Computed values

Formula  Case  Method  Remark  d_min(N_ads-Au_surf) [Å]
pyridine adsorbed on the clean Au(111) surface  coverage 0.86 per nm², intact  r²SCAN+rVV10  the real surface's reconstruction is left out  2.32